## two-atom system of uncharged Sr and Ta in free space, lowest state identified, atoms colliding head-on, vs. initial relative kinetic energy
scalar-relativistic ωB97M-V results
remark: not checked against measurements; lacks spin-orbit coupling, which matters here
minimum approach distance at an energy of 1 eV: 2.394 angstrom
minimum approach distance at an energy of 3 eV: 2.074 angstrom
minimum approach distance at an energy of 10 eV: 1.754 angstrom
minimum approach distance at an energy of 30 eV: 1.484 angstrom
minimum approach distance at an energy of 100 eV: 1.190 angstrom